DFT results

Within HSE06, Y$_{4}$Sn$_{2}$C (I4/mmm, No. 139) is found to have a bandgap calculated with spin–orbit coupling (SOC) of 0.00 eV.
Within r2SCAN+rVV10, C$_{22}$H$_{34}$MnN$_{6}$O$_{12}$ (P-1, No. 2) is found to have a μ_0M_s of 0.090 T.
Within r2SCAN shifted to the HSE06 gap, MgZn$_{3}$W$_{4}$O$_{16}$ (P2, No. 3) is found to have a long-wavelength index of refraction of 2.19, an electronic contribution to the dielectric constant of 4.79, a refractive index at 589 nm of 2.25, a zero-frequency electronic birefringence Δn(0) of 0.127, a birefringence at a wavelength of 589 nm of 0.141 and an Abbe number (ν$_{d}$) of 26.
Ba$_{2}$PuAmO$_{6}$ (Fm-3m, No. 225) was studied in r2SCAN, where its volume per atom equals 17.0 Å³ per atom.
Within r2SCAN, BaPd$_{2}$Sb$_{2}$ (P4/nmm, No. 129) is found to have a Fermi-level DOS projected onto Ba 5d orbitals (per eV per Ba atom) of 0.46, a Fermi-level DOS projected onto Pd 4d orbitals (per eV per Pd atom) of 0.34, a Fermi-level DOS projected onto Sb 5s orbitals (per eV per Sb atom) of 0.050 and a Fermi-level DOS projected onto Sb 5p orbitals (per eV per Sb atom) of 0.57.
Within r2SCAN, Sc$_{2}$Rh$_{4}$ZnIn (P4/mmm, No. 123) is found to have an average Bader volume per Sc atom of 9.6 Å3, an average Bader volume per Rh atom of 19.4 Å3, an average Bader volume per Zn atom of 12.4 Å3 and an average Bader volume per In atom of 15.6 Å3.
Within r2SCAN, Rh4SnAs3 (Pm) is found to have an abs. cross section per particle volume (small sphere in water, 400–700 nm) of 12 μm²/μm³ and an abs. cross section per particle volume (small sphere in water, 700–1350 nm) of 4.0 μm²/μm³.
Ca$_{8}$PdAg$_{2}$ (Cm, No. 8) was studied in r2SCAN, where its ħω_p equals 2.72 eV, its root-mean-square Fermi velocity equals 3.68 ×10⁵ m/s, its ρλ equals 26.2 ×10⁻¹⁶ Ω m², its minimum plasma energy ħω_p equals 2.28 eV, its highest plasma frequency ω$_{p}$ in any direction equals 3.00 eV and its figure of merit ρλ along the optimal transport axis equals 23.5 ×10⁻¹⁶ Ω m².
Within r2SCAN, Li$_{4}$CuAl$_{3}$O$_{8}$ (R-3m, No. 166) is found to have a volume per atom of 8.1 Å³ per atom.
Within r2SCAN+rVV10, CsHoSiS$_{4}$ (P2$_{1}$2$_{1}$2$_{1}$, No. 19) is found to have a 11 component of the elastic stiffness tensor in Voigt notation of 60.0 GPa, a 12 component of the elastic stiffness tensor in Voigt notation of 16.5 GPa, a 13 component of the elastic stiffness tensor in Voigt notation of 11.0 GPa, a 22 component of the elastic stiffness tensor in Voigt notation of 77.6 GPa, a 23 component of the elastic stiffness tensor in Voigt notation of 11.7 GPa and a 33 component of the elastic stiffness tensor in Voigt notation of 51.9 GPa.
Within r2SCAN+SOC, RbAg$_{2}$InBr$_{6}$ (R3, No. 146) is found to have a VB spin splitting of 36 meV and a conduction-band spin splitting of 0.00 meV.
AgBiCo2F8 (Cmmm) was studied in r2SCAN+U shifted to the HSE06 gap, where its n (E ∥ a, λ = 589 nm) equals 1.66, its refractive index at 589 nm for light polarized along b equals 1.69 and its refractive index for 589 nm light polarised parallel to the c-axis equals 1.72.